First-principles data

formula & case & functional & remark & result \\
\hline
freestanding HfO$_2$ membrane with (101) faces and 8 cation layers, derived from the tetragonal P42/nmc polymorph & each surface loses 4 O per 45 Å² cell and gains 2 F per O lost, hkl referred to a 3.6 × 3.6 × 5.2 Å cell & r²SCAN+rVV10 & not checked against measurements; it may have no barrier to the lower form; only metastable & change from the bulk in the spacing between cation layers 1 and 2 (counted from the face with the higher vacuum level) 5.1 %; change from the bulk in the spacing between cation layers 2 and 3 (counted from the face with the higher vacuum level) 1.1 %; change from the bulk in the spacing between cation layers 3 and 4 (counted from the face with the higher vacuum level) 0.2 %; change from the bulk in the spacing between cation layers 4 and 5 (counted from the face with the higher vacuum level) 0.3 %; change from the bulk in the spacing between cation layers 5 and 6 (counted from the face with the higher vacuum level) 0.3 %; change from the bulk in the spacing between cation layers 6 and 7 (counted from the face with the higher vacuum level) 1.7 % \\
unsupported 6-cation-layer (010) slab cleaved from ferroelectric o-ZrO$_2$ (Pca21) & bulk P ∥ c, clean slab & r²SCAN+rVV10 & this method missed its lab check & change from the bulk in the spacing between cation layers 1 and 2 (counted from the surface, mean of both faces) -3.5 %; change from the bulk in the spacing between cation layers 2 and 3 (counted from the surface, mean of both faces) 0.4 %; change from the bulk in the spacing between cation layers 3 and 4 (counted from the surface, mean of both faces) -0.8 % \\
unsupported 5-cation-layer Hf$_{0.5}$Zr$_{0.5}$O$_2$ (011) slab cleaved from the antipolar Pbca phase & indices defined for lattice constants 10.0, 5.2, 5.1 Å, hafnium and zirconium occupying alternate planes, nothing adsorbed & r²SCAN+rVV10 & this method missed its lab check; it may have no barrier to the lower form; only metastable & change from the bulk in the spacing between cation layers 1 and 2 (counted from the face with the higher vacuum level) -9.8 %; change from the bulk in the spacing between cation layers 2 and 3 (counted from the face with the higher vacuum level) 1.1 %; change from the bulk in the spacing between cation layers 3 and 4 (counted from the face with the higher vacuum level) 2.5 %; change from the bulk in the spacing between cation layers 4 and 5 (counted from the face with the higher vacuum level) -9.1 % \\